Computed values

- Au (R-3m), (0001) surface, 4.8 Å film: PBEsol surface energy γ 0.96 J m-2; vs expt.: Au (Fm-3m): mean surface energy = 1.41 J/m² (near melting point)
- Mg5Ag4Cu (110) (P4/mmm, tetragonal), 9.1 Å film: HSE06 (remark: doubtful: it includes the strain energy of another functional's geometry) surface energy γ 0.93 J m-2
- Ti5Mn4Co (P4/mmm), (110) surface, 4.2 Å film: PBEsol surface energy γ 2.53 J m-2
- FeIr2Ni8 (110) (C2/m, monoclinic), 6.8 Å film: vdW-DF (remark: doubtful: it includes the strain energy of another functional's geometry) surface energy γ 2.43 J m-2
- HfTiGe (001) (I4/mmm, tetragonal), 22.1 Å film: HSE06 (remark: doubtful: it includes the strain energy of another functional's geometry) surface energy γ 1.87 J m-2
- Ni7Al3 (010) (C2/m, monoclinic), 3.6 Å film: MACE-MPA-0 (machine-learned potential) surface energy γ 2.11 J m-2
- ordered InP0.25As0.75 (11-20) (R-3m, rhombohedral), 5.9 Å film: PBEsol surface energy γ 0.77 J m-2
- Sc3Zr (11-20) (P-6m2, hexagonal), 6.5 Å film: HSE06 (remark: doubtful: it includes the strain energy of another functional's geometry) surface energy γ 1.36 J m-2
- NbPdSi (110) (Pnma, orthorhombic), 4.9 Å film: HISS (remark: doubtful: it includes the strain energy of another functional's geometry) surface energy γ 2.40 J m-2
- Sc6SiSe3S2 (C2/m), (010) surface, 16.8 Å film: r2SCAN surface energy γ 1.02 J m-2
- Rh2NiIn3 (10-10) (P-3m1, trigonal), 3.9 Å film: HSE06 (remark: doubtful: it includes the strain energy of another functional's geometry) surface energy γ 1.31 J m-2
- PdNiTe (010) (Pnma, orthorhombic), 5.6 Å film: HSE06 (remark: doubtful: it includes the strain energy of another functional's geometry) surface energy γ 0.87 J m-2
- NbMoCr2C2 (110) (P4mm, tetragonal), 4.3 Å film: TM (remark: doubtful: it includes the strain energy of another functional's geometry) surface energy γ 2.36 J m-2
- WMo2CrN4 (11-20) (P-6m2, hexagonal), 4.2 Å film: HSE06 (remark: doubtful: it includes the strain energy of another functional's geometry) surface energy γ 2.57 J m-2
- Sc2PdGa3 (P63/mmc), (10-10) surface, 13.7 Å film: HSE06 (remark: doubtful: it includes the strain energy of another functional's geometry) surface energy γ 1.22 J m-2
- In2Al2AsSb3 (P3m1), (11-20) surface, 8.8 Å film: LDA (remark: doubtful: it includes the strain energy of another functional's geometry) surface energy γ 0.57 J m-2